First-principles data

Mg3Y3AgCuZn (space group #143), Sn(Zn) defect, 1 out of 6 by r²SCAN -> N(E) within ~0.4 eV of E_F 0.750 states/eV per atom
La2ScPd4Sb3 (space group #21), Y(La) defect, 1 out of 6 by r2SCAN+SOC (remark: doubtful: it includes the strain energy of another functional's geometry) -> substitution energy E_sub 0.5 eV
(010)-oriented Cd2HgTe3 surface (space group #9), 6.9 Å thick film by r²SCAN -> IP 5.4 eV
Ca2MnBr6, neutral Br vacancy (next to 3 Ca) in a sheet, 27-atom cell by r²SCAN (remark: doubtful) -> CBM depth below vacuum 3.1 eV
Rh3In (space group #139) by r²SCAN -> unit-cell edge length a 3.955 Å, lattice parameter c 7.703 Å
(100)-oriented MgCu2Zn4 surface (space group #139), 9.5 Å thick film by LDA (remark: doubtful) -> workfunction 3.8 eV
(11-20)-oriented Au2Cu3InSn6 surface (space group #148), 3.7 Å thick film by GGA-PBEsol -> γ_surf 0.6 J m⁻²
U3WN8 (space group Pm-3m) by r²SCAN (remark: doubtful) -> E_f -1.0 eV atom⁻¹
U2Ni2Sn (space group P4/mbm), (100) surface, 10.0 Å film by LDA -> magnetic moment 0.3 μ_B/atom
Ag5Cu3 (space group #25), In(Ag) defect (next to 7 Ag and 6 Cu), 1 out of 20 by r2SCAN+SOC -> N(E) within ~0.4 eV of E_F 0.281 states/eV per atom
CV2 (space group #164), S(C) defect, 1 out of 9 by PBEsol+DMFT -> max. long-lived d moment (PM state) 0.130 Bohr magnetons, largest instantaneous d-shell magnetic moment 1.796 Bohr magnetons
strontium nitride hydride (space group #166) by PET-MAD-S 1.6+D3(BJ) (machine-learned potential) -> E_f -0.8 eV atom⁻¹
Sc6PtSn2 (space group #157) by r²SCAN -> unit-cell edge length a 8.021 Å, lattice parameter c 3.645 Å
(10-10)-oriented La2Zn6Ge3 surface (space group #189), 6.6 Å thick film by LDA (remark: doubtful) -> N(E) within ~0.2 eV of E_F 0.399 states/eV per atom
MnPdAl2 (space group #123) by GGA-PBEsol -> E_f -0.6 eV atom⁻¹
V5GaGe2 (space group #140) by r²SCAN -> unit-cell edge length a 9.549 Å, lattice parameter c 4.785 Å, crystal density 7.151 g/cm3, average nearest-neighbor distance 2.483 Å, smallest interatomic separation 2.392 Å